DFT results

HfPdCoSi2 in I-4m2 was studied in PET-OMat-S (machine-learned potential), where its Voigt–Reuss–Hill shear modulus equals 74.33 GPa, its Hill-averaged Young's modulus equals 195.0 GPa, its C11 equals 234.5 GPa, its C12 equals 138.3 GPa, its C13 equals 128.6 GPa and its C33 equals 302.1 GPa.